Compound; System; Method; Remark; Integrated IR absorption intensity per cell, polarised along the surface normal [km/mol]
amorphous SiO2 with 4.1 OH per nm²; "band of the Si-I stretch of I bonded to Si (mixed with the skeletal bend at SiH2 bonded to I and O; one mode per cell) at the reacting site after the step O-H* + SiH2I2 → O-SiH2I* + HI, 1.5 nm² cell"; GGA-PBEsol; "not checked against measurements; one small patch, and a learned potential made the glass; the product may have lower forms; less sure, as it couples to atoms that were held"; 0.5
clean 2×1-reconstructed Si(001) surface; band of the Si-H stretch of SiH bonded to three Si (one mode per cell) at the reacting site after the step Si2H6(g) → Si2H5* + H* (at the two atoms of one dimer (bare Si and bare Si)), 2.4 nm² cell; GGA-PBEsol; "not checked against measurements; the product may have lower forms"; 7.4